Simulation summary

Q: What does HSE06 hybrid DFT give for Cu2Ti3Nb2O12 (space group P21/c) (NM calculation)?
A: The computed smallest valence-to-conduction band separation at the same k-point is 2.02 eV and the theoretical density is 4.68 g/cm^3.